| crystal | space group | theory | result |
|---|---|---|---|
| monoclinic Ba3CuSb2O9 | Cc | r2SCAN+U | maximum sphere-projected spin moment 0.69 μ_B; E(best non-AM order) − E(best AM order) -4.9 meV per magnetic atom |
| tetragonal Sc2FeGa | P4/mmm | r2SCAN | maximum sphere-projected spin moment 2.43 μ_B |